According to r2SCAN, Re1 Si4 V1(100) (C2/m, No. 12) (19.1 Å slab) has a density of states within about 0.2 eV of the Fermi energy of 0.293 states/eV per atom.